Zr2Zn (I4/mmm), (213) surface plane by r²SCAN+rVV10 -> γ_surf 1.98 J/m2
cubic BaSnO3 (Pm-3m), (211) surface plane by r²SCAN+rVV10 -> γ_surf 1.65 J/m2
AgZnInTe3 (Cm), (51-2) surface plane by r²SCAN+rVV10 -> γ_surf 0.40 J/m2
NaPd2AuSi2 (Imma), (101) surface plane by r2SCAN -> γ_surf 0.95 J/m2
Ag2HgGeSe4 (I-42m), (102) surface plane by r2SCAN -> γ_surf 0.29 J/m2
YMg4Pd (Cmcm), (001) surface plane by r2SCAN -> γ_surf 0.96 J/m2
K5Hg2Te5 (C2/m), (11-1) surface plane by r²SCAN+rVV10 (remark: perhaps lowered by a distortion) -> γ_surf 0.23 J/m2
MnAu2 (I4/mmm), (103) surface plane by r2SCAN -> γ_surf 1.27 J/m2
Hf2ZrC2 (C2/m), (010) surface plane by r2SCAN -> γ_surf 2.73 J/m2
Sr2As2O7 (C2/m), (110) surface plane by r2SCAN -> γ_surf 0.59 J/m2
La3Mg4Si4 (Immm), (100) surface plane by r2SCAN -> γ_surf 1.09 J/m2
Fe5Co2 (R-3m), (11-20) surface plane by r2SCAN -> γ_surf 2.66 J/m2
Ag2HgSiSe4 (Pmn21), (230) surface plane by r2SCAN -> γ_surf 0.22 J/m2
CrB-type ZrAl (Cmcm), (130) surface by r²SCAN+rVV10 -> γ_surf 2.08 J/m2
Cd2TeSe (P-4m2), (112) surface by r²SCAN+rVV10 -> γ_surf 0.40 J/m2
SrPt5 (P6/mmm), (21-30) surface plane by r²SCAN+rVV10 -> γ_surf 1.95 J/m2